optB86b-vdW run on ordered ZnPbS0.5Se1.5 (P3m1, trigonal) finished: computed band-gap energy = 0.95 eV
PET-MAD-S 1.6 (machine-learned potential) run on PbSnS3 (Cmcm, orthorhombic) finished: formation energy per atom = -0.57 eV/atom
DFT-HSE06 run on Y2ZnSnN4 (Pm, monoclinic) (remark: doubtful) finished: hole effective mass mh* harmonically averaged over directions = 1.287 mₑ
DFT (LDA) run on Cu3Se2 (R32, rhombohedral), at 16 GPa finished: average DOS within approximately ±0.2 eV of the Fermi level = 0.756 states/eV per atom